Calculated properties

formula, symmetry, theory, electron effective mass [m_0]
monoclinic TaAsO4, Pc, r2SCAN, 1.50
SrUSn2S6, R3, r2SCAN+rVV10, 45.00
FeZrSbO6, P312, r2SCAN+U, 4.20
monoclinic Na2Co2(C2O4)3·2H2O, P21/c, r2SCAN+U+rVV10, 19.00
Tl2NbBr2Cl4, C2/m, r2SCAN+rVV10, 2.20
Rb3HoY2Te6, C2/m, r2SCAN+rVV10, 0.50
HgRhF6, R-3, r2SCAN, 16.00
monoclinic Ac2PmCs3Te6, C2/m, r2SCAN+rVV10, 0.50
YNpCl6, C2, r2SCAN+rVV10, 23.00
NiZrF6, Fm-3m, r2SCAN+U, 45.00
NaTl2GaF6, Fm-3m, r2SCAN, 0.51
orthorhombic Cu3P4S3I3, Pnma, r2SCAN+rVV10, 2.50